Simulation summary

At the DFT-r2SCAN level, the (0001) surface of Sc3Hf2Sn3 in P63/mcm shows an adsorption energy of intact CH4 (r²SCAN) of -0.26 eV.
According to r2SCAN, against HSE06's band edges, a H interstitial (H_i) in tetragonal AgHg2GaTe4 (silver mercury gallium telluride) in No. 121 has a formation energy of interstitial H⁺ with the Fermi level at the valence band maximum of 1.01 eV.